Computed values

SrV2P2 (I4/mmm) was studied in DFT-PBE, where its density equals 4.55 g/cm³, its energy above competing phases equals 75 meV/atom, its cohesive energy equals 4.74 eV/atom and its states at Fermi level equals 0.62 per eV per atom.